First-principles data

1. Li4TaNb3O12 in R3: DFT-r2SCAN net spin moment 0.0 μ_B/atom
2. CoSi2/AlSb(001) Schottky contact: DFT-r2SCAN interfacial energy 1.55 J m⁻²
3. Zn(0001)/SrMoO4(001) interface: r2SCAN+rVV10 with HSE06 band edges n-type Schottky barrier height 0.910 eV
4. I4/mmm La2O2Te(102) on R-3m NaLuS2(10-14): r2SCAN+rVV10 W_sep 0.899 J m⁻², minimum distance across the interface d_min 2.09 angstrom, interfacial dipole shift -0.955 eV
5. hexagonal CdS(11-20)/orthorhombic Ag2BaSnS4(001) interface: r2SCAN+rVV10 W_sep 0.733 J m⁻², minimum distance across the interface d_min 2.58 angstrom, interfacial dipole shift 0.200 eV
6. hexagonal C(0001)/cubic Ca3SnO(110) interface: r2SCAN+rVV10 (remark: this method failed a lab check: work of separation) W_sep 0.517 J m⁻²
7. L10 PdAg: DFT-r2SCAN mass density 11.12 g/cm³, formation energy with respect to competing phases 16 meV atom⁻¹, atomisation energy per atom 3.55 eV/atom, electronic DOS g(EF) 0.37 per eV per atom
8. tetragonal WSi2(001)/cubic Ca3SnO(100) interface: r2SCAN+rVV10 minimum distance across the interface d_min 1.68 angstrom, interfacial dipole shift 2.56 eV
9. t-HfO2(100)/cubic InP(110) interface: r2SCAN+rVV10 W_sep 0.738 J m⁻², minimum distance across the interface d_min 2.07 angstrom, interfacial dipole shift -1.57 eV
10. P-3m1 Co2AlSi2(0001) on P63/mmc InGaO3(0001): r2SCAN+rVV10 (remark: this method failed a lab check: work of separation) W_sep 1.78 J m⁻²
11. trigonal Te(10-10)/hexagonal MoSe2(0001) interface: r2SCAN+rVV10 W_sep 0.294 J m⁻², minimum distance across the interface d_min 3.49 angstrom, interfacial dipole shift -0.0881 eV
12. film of tetragonal PbTiO3(100) on tetragonal AlInP2(100) [zincblende (110)]: r2SCAN+rVV10 with HSE06 band edges valence-band offset (PbTiO3 minus AlInP2) -1.44 eV, conduction-band offset (PbTiO3 minus AlInP2) -0.766 eV
13. TiFe6Ge6 in P6/mmm: DFT-r2SCAN G 89 GPa, E 222 GPa
14. hexagonal Ti(0001)/rhombohedral CaCO3(0001) interface: r2SCAN+rVV10 minimum distance across the interface d_min 1.99 angstrom, interfacial dipole shift 4.26 eV
15. tetragonal SrMoO4(001)/cubic LaAlO3(100) interface: r2SCAN+rVV10 W_sep 1.48 J m⁻², minimum distance across the interface d_min 1.85 angstrom, interfacial dipole shift -0.723 eV
16. Fm-3m Ag(100) on I-4 ZnAl2Te4(100): r2SCAN+rVV10 minimum distance across the interface d_min 2.63 angstrom, interfacial dipole shift -0.689 eV